At the PBEsol on r²SCAN geometries level, the Ag_Ni defect in Ni₂Si in Pnma, No. 62 (lowest-energy inequivalent site, rich limits bounded by the elemental phases or spontaneous vacancy formation, competing compounds not considered) (remark: not checked against measurements) shows a heat of solution of bulk silver at the Ni-rich limit of 1.95 eV and a heat of solution of bulk silver at the Si-rich limit of 1.01 eV.
According to RPBE+D4, N at the CSL interface of Mo(110) with two graphene layers (1 solute per 1.12 nm², 16:22 surface-cell coincidence, twist 6.2°, graphene strain -0.1% and -2.6%) (remark: the same calculation in r2SCAN missed its lab check; an idealized interface, with no sites tried inside the graphene; its dispersion energy is unsure; its electronic state is unsure) has a Rice-Wang ΔW_sep per solute, solute retained on the cleaved Mo surface (< 0 embrittling) of -0.76 eV.
According to r²SCAN+rVV10, one H2O molecule in amorphous TiSi2O6 (at one cell's lowest site, centred 2.14 Å from the nearest atom of the undisturbed glass, closest contact O to Ti 2.24 Å, at rest) (remark: a learned potential made the glass; bonds of the glass change) has an ω_harm of the guest (highest mode, fixed host) of 3790 cm^-1, a 2nd largest harmonic wavenumber of the guest species with the host immobilized of 3680 cm^-1, a 3rd highest harmonic frequency from the guest-only partial Hessian of 1570 cm^-1, a 4th highest guest harmonic frequency in the frozen-host approximation of 520 cm^-1, a 5th highest guest harmonic frequency in the frozen-host approximation of 440 cm^-1 and a 6th highest guest harmonic frequency in the frozen-host approximation of 390 cm^-1.
At the harmonic transition-state theory on r²SCAN+rVV10//rev-vdW-DF2 level, the elementary step Al(CH₃)₃* ⟶ Al(CH₃)₂* + CH₃* on Al₃Ti(110) (Al termination) precovered with 3.6 CH₃CH(CH₃)O/nm² (1.4 nm² surface supercell) (remark: the same calculation in rev-vdW-DF2 missed its lab check on clean surfaces' barriers; an adsorbed state may be short-lived; the saddle has no imaginary mode on a rigid slab; the layer rearranges into a higher form than its reference, and a lower one may exist) shows a log10 of the rate constant of the forward reaction in s⁻¹ at 200 °C of 3.9, a log10 of the rate constant of the forward reaction in s⁻¹ at 300 °C of 4.9 and a log10 of the rate constant of the forward reaction in s⁻¹ at 400 °C of 5.6.
According to DD-PBE0 on HSE06 geometries, La on Hf's site next to Ta on Hf's site in HfZrO4 in Pc (polar orthorhombic phase, Hf and Zr in alternate (001) planes, charge +1, spin 1/2, about C1 symmetry, nucleus: Hf with 7 O at 2.03 to 2.26 Å, 2.1 Å from the atom with the most spin) (remark: a lower, rearranged state exists) has a Voronoi spin population of the atom of -0.012 electrons.
According to RPBE on r²SCAN geometries, Ga diffusion via vacancies in Al₃Ni₂ in P-3m1, No. 164 (Al-site substitutional–vacancy pair, vacancy also on the Al site) (remark: not checked against measurements) has an Eb(solute–vacancy), with Eb > 0 for attraction of 0.08 eV.
According to PBE0-D3(BJ)//ωB97X-D3(BJ), the gas-phase addition Mo((CH3)3CN)2Cl2 + NH3 → Mo((CH3)3CNH)((CH3)3CN)(NH2)Cl2 (remark: not checked against measurements) has a heat of reaction ΔH at 298 K of -25.1 kJ mol⁻¹.
At the optB88-vdW//rev-vdW-DF2 level, the reaction ZrCp2Cl* → ZrCp2* + Cl* on Si-terminated ZrSi2(021) (axes c < a < b) (remark: the same calculation in rev-vdW-DF2 missed its lab check) shows a forward barrier Ea,fwd, referenced to the adsorbed reactant of 0.73 eV.
According to HSE06+D3(BJ)//r²SCAN+rVV10, Co_6/m-ZrO₂(-111) (clean surface) (before reaction with the surface) (remark: the same calculation in r2SCAN+rVV10 missed its lab check; the flat form isn't level) has a ΔE(upright or heaped − flat-lying) of -0.38 eV.
According to r²SCAN ΔSCF on r²SCAN+rVV10 geometries, a surface O atom (bonded to Zn, and to W of the adsorbate; 0.2 Å above the adsorbate-free surface's top heavy atom) beside reacted WF6 (split into F5W (on O and Zn) and F (on Zn)) on fluorinated wurtzite ZnO(10-10) (F coverage 11.9 nm⁻²) (surface coverage 0.75 nm⁻²) (remark: its lab check passed, but had no case like this; the surface is metastable, as it has a lower form; other products may be lower) has an initial-state part of BE(O 1s) − BE(substrate O 1s) of 1.02 eV.
At the PBEsol ΔSCF on r²SCAN+rVV10 geometries level, a Si atom (bonded to 3 Cl and Si) of intact adsorbed Si2Cl6 on (NH₂ + H)/Si(100)-(2×1) (one pair per dimer, all NH₂ on one side of the row) (surface coverage 0.85 nm⁻²) (remark: not checked against measurements) shows a Si 2p3/2 binding energy minus that of Si bonded to 3 Cl and Si in gaseous Si₂Cl₆ of -2.84 eV.
At the RPBE on rescaled PBEsol geometries level, the step along [-12-10] (that of faces tilted towards (0001)) on the (10-11) surface of Co in P63/mmc (unreconstructed, terrace ending in a close pair of planes, one layer high, from the vicinal (20-23) surface with terraces 10.0 Å wide, lowest-energy edge termination in PBEsol, whose least coordinated atom is Co with 7 neighbours) (remark: such dipoles came out smaller than the few measured ones) shows an electric dipole moment of one repeat length of step (positive for work function change ΔΦ < 0) of 0.121 D.
At the DFT-r2SCAN level, Ge diffusion via vacancies in VN in P-6m2, No. 187 (N-site substitutional–vacancy pair, vacancy also on the N site) (remark: a structure wasn't relaxed in its final electronic state) shows a QTAIM (Bader) net atomic charge of Ge at the saddle point of -0.67 e, a μ(Ge) at the transition state of 0.01 μB, a relaxation volume at the saddle point of 15.9 Å^3, a shortest Ge–V separation in the transition-state geometry of 2.21 angstrom and a shortest Ge–N separation in the transition-state geometry of 2.67 angstrom.
At the CCSD(T)//ωB97X-D3(BJ) level, the vapor-phase oxidative addition (OA) step RhH(CO)₃ + CH₃CH₂I → RhH(C₂H₅)I(CO)₃ (remark: the same calculation in ωB97M-V missed its lab check on activation energies; backside and radical paths weren't searched; its basis overbinds saddles with such heavy atoms, so the barrier is probably too low) shows a 298 K activation enthalpy for the singlet channel measured from the separated-reactant asymptote of 104.1 kJ mol⁻¹.
At the HISS level, an O vacancy with added S near the Al₂O₃/GaN(0001) interface (0.8 Å from the Ga-face GaN (0001) interface (interface 1) into the amorphous Al₂O₃) (remark: one site in one model; shallow levels aren't counted; includes a wider rearrangement of the stack) shows a q(EF = E_VBM), GaN of 2 e and a q(EF = E_CBM), GaN of 0.00 e.
According to r²SCAN+rVV10 on rescaled r²SCAN geometries, interstitial Ar in CoAl in Pm-3m (under 1 bar of Ar, if no compound forms) (remark: not checked against measurements; run without spin, though r2SCAN would give the crystal moments; the small cell strains the interstitial, raising its energy) has a log10 of the equilibrium concentration of dissolved Ar in atoms per host atom at 100 °C of -195.8, a log10 of the equilibrium concentration of dissolved Ar in atoms per host atom at 400 °C of -111.5 and a log10 of the equilibrium concentration of dissolved Ar in atoms per host atom at 800 °C of -72.3.